Crystal	Theory	Result
NV defect (q = −1) in 3C-SiC with one C atom in a back position and strain components of −2%, −2% and 0%	PBE spin-spin tensor	zero-field splitting D 2278 MHz; rhombic zero-field splitting parameter E 447 MHz
charge-neutral VV centre with a single back-site tin in 3C-SiC under an applied strain of (+2, +2, −2)%	our DFT code (PBE, 216 sites)	zero-field splitting D 738.5 MHz; C-13 Fermi contact constant AFC at C1 64.6 MHz; ¹³C hyperfine dipole–dipole term b at the C1 position 20.2 MHz
NV⁻ in (−0.4, +1.6, 0)%-strained diamond with a back-site silicon impurity	VASP (HSE06)	zero-field splitting D 2947 MHz; rhombic zero-field splitting parameter E 87.8 MHz